hydroxylated α-cristobalite SiO$_{2}$(101) (single silanols, 4.9 OH/nm²), band of the Si-O stretch of OH bonded to Si (mixed with the bend of OH bonded to Si; motion of the slab's own bonds; one mode per cell) at the reacting site after the step O-HfCl3* + H → O-HfCl2* + HCl (earlier: HfCl4 binds at O-H and loses Cl as HCl), 1.6 nm² cell by r2SCAN+rVV10 (remark: such values missed their lab check in r2SCAN+rVV10; the product may have lower forms; less sure, as it couples to atoms that were held) -> band position (harmonic approximation) 885 1/cm, harmonic frequency ω of the deuterated analog (D for H) 897 1/cm